Simulation summary

| Crystal | Space group | Case | Theory | Calculated band gap [eV] |
|---|---|---|---|---|
| tetragonal Ba₂ScO₄(100) slab | I4/mmm | 6.2 Å thick | HSE03 | 0.00 |
| monoclinic BaIrCu(100) slab | C2/m | 21.2 Å thick | r2SCAN+SOC | 0.00 |
| monoclinic ordered Sb₂S₀.₅Te₂.₅ | C2/m | sheet, 2L | N12-SX | 0.73 |
| tetragonal Hf₂Ti₄In₂C(101) slab | I4/mmm | 4.9 Å thick | HSE06 | 0.00 |
| tetragonal MoRu₃Al₂(110) slab | P4/mmm | 8.4 Å thick | HISS | 0.00 |
| 4Hb-tantalum disulphide | - | - | HISS+SOC | 0.00 |
| Mo2CoNi | I4/mmm | (100) surface, 7.4 Å film | LDA | 0.00 |
| Pd6AuZn2 | Fmmm | (010) surface, 10.9 Å film | vdW-DF3-opt1 | 0.00 |